With r²SCAN, we obtain for the (100) surface of rock-salt scandium monoselenide an E_ad (intact H₂, r2SCAN) of -0.13 eV.
With HSE, we obtain for Hg₂CdZnS₄ in I4̄ a theoretical VBM–CBM gap of 1.45 eV.
Calculations on BiCu₃Se₄ in I4̄2m with r²SCAN yield a bulk modulus B_0 of 64 GPa.
With r²SCAN, we obtain for Fe₇Co in Im3̄m a largest atom-resolved magnetic moment of 2.82 Bohr magnetons, a J_s of 2.55 T, a modulus of the electron spin polarization P(E_F) of 64 % and a ferromagnetic stabilization energy relative to the lowest competing magnetic order of 181 meV per magnetic atom.
With NEVPT2, we obtain for Mg2CdSe3 in Cc a Co²⁺ ⁴T_1(F) absorption band energy of 0.696 eV and a Co²⁺ ⁴T_1(P) band position of 2.27 eV.
Calculations on Cu₂HgSnTeS₃ in Cm with HSE06 with spin-orbit coupling yield an energy gap E_g from the HSE06 hybrid functional with spin–orbit interaction of 0.49 eV, a Δ_SO (HSE06+SOC) of 0.161 eV, a spin splitting at the top of the valence band with the HSE06 hybrid functional of 18 meV, a VBM k-linear spin-splitting strength (HSE06+SOC) of 0.94 eV Å, a Rashba contribution to the spin texture at the valence band edge (HSE06) of 71 % and a uniaxial share of the spin texture around the valence band maximum, calculated with HSE06 of 95 %.
With r²SCAN, we obtain for La₂Rh₄In₃ in Cmce a shear modulus μ of 40 GPa and a Young's modulus of elasticity of 107 GPa.
With r²SCAN, we obtain for CsCl-type VRu a crystal density of 9.38 g/cm3, a ΔE vs. competing phases of 16 meV/atom, a cohesive energy E_c of 5.80 eV atom⁻¹ and an electronic DOS g(E_F) of 0.97 per eV per atom.
Calculations on MgV4O8 in Imm2 with HSE yield a largest atom-resolved magnetic moment of 1.46 Bohr magnetons, a J_s of 0.00 T and a ferromagnetic stabilization energy relative to the lowest competing magnetic order of -11 meV per magnetic atom.
With r²SCAN, we obtain for V₃Ni₄As₄ in Pm a shear modulus μ of 72 GPa and a Young's modulus of elasticity of 184 GPa.
With r²SCAN, we obtain for the (010) surface of CaH(BH4) in Pmn21 (remark: a learned potential puts a cut that couldn't be used 0.91 J/m² lower) an electron affinity E_ea calculated with a semilocal XC functional of 2.62 eV and an ionisation energy I at the semilocal level of 6.77 eV.
With r²SCAN, we obtain for Ta3GeC2 in P63/mmc (remark: −3.30 eV on another face) a ΔE_O* (r2SCAN) of -2.356 eV.
Calculations on K₂Li₂SnTe₄ in Fmm2 with r²SCAN+rVV10 yield a shear modulus μ of 13 GPa and a Young's modulus of elasticity of 32 GPa.
Calculations on Y₃Al₄ in Immm with GGA-PBEsol yield a crystal density of 3.98 g/cm3, a ΔE vs. competing phases of 36 meV/atom and an electronic DOS g(E_F) of 0.85 per eV per atom.
Calculations on the (111) surface of ScCoPO in P4/nmm (slab: large) with RPBE yield a DFT-RPBE adsorption energy E_ads of N of -0.03 eV, a DFT-RPBE adsorption energy E_ads of O of -0.50 eV and a ΔE_N* − ΔE_O* (RPBE) of 0.466 eV.
In experiments on TeO2 (P41212), the optical gap is 3.5 eV. Calculations on TeO₂ (tellurium(IV) oxide) in P2₁2₁2₁ with HSE yield a theoretical VBM–CBM gap of 4.26 eV.
Calculations on the (100) surface of BeGa₂S₄ in I4̄ with GGA-PBEsol yield a γ_surf of 0.64 J m-2.
Calculations on ZnInPTe in R3m with r²SCAN+rVV10 yield a magnetic moment per atom of 0.00 Bohr magnetons per atom.
With DD-r²SCANH with spin-orbit coupling, we obtain for SrZrSe₃ (strontium zirconium selenide) in Pnma an E_g^dir − E_g (DD-r2SCANH) of 0.00 eV.
With r²SCAN, we obtain for the (101) surface of Ba₆RhPt₂ in Pnnm a work function Φ of 2.27 eV.
With r²SCAN+rVV10, we obtain for Li₄SrP₂ in R3̄m a bulk modulus B_0 of 45 GPa.
Calculations on a neutral O vacancy in SrAs2O6 in P-31m (O-rich) with r²SCAN yield a formation enthalpy of 4.17 eV.
With RPBE, we obtain for the (101̄1) surface of HoGa₂ (holmium digallide) in P6/mmm (remark: on (10−11), C next to Ga, O to Ho) a RPBE activation energy for CO₂* dissociation of 0.82 eV.
With r²SCAN, we obtain for Tm₅Rh₄Si₁₀ in P4/mbm a V/N of 17.2 Å³/atom.
With r²SCAN+rVV10, we obtain for RbCuO in I4/mmm a bulk modulus B_0 of 33 GPa.
With r²SCAN+rVV10, we obtain for RbPbBr₃ (rubidium lead tribromide) in Cmcm a V/N of 35.4 Å³/atom.
With HSE, we obtain for Cs3Rb(O2)4 in I-42m a theoretical minimum direct band gap of 2.57 eV.
Calculations on Zr₂₇VTe₂₆ in P6̄m2 with r²SCAN yield a V/N of 24.2 Å³/atom.
Calculations on BaNd₂ZnO₅ in I4/mcm with r²SCAN+rVV10 yield a bulk modulus B_0 of 133 GPa.
Calculations on Cr₃BO₆ in Pnma with r²SCAN yield a bulk modulus B_0 of 220 GPa.
Measurements on YB6 (Pm-3m) find a Young's modulus of 383 GPa. With r²SCAN, we obtain for YB₆ (yttrium hexaboride) in Pm3̄m a shear modulus μ of 86 GPa and a Young's modulus of elasticity of 223 GPa.
With HSE06+D3, we obtain for chalcopyrite zinc tin diarsenide in I4̄2d a magnetic moment per atom of 0.00 Bohr magnetons per atom.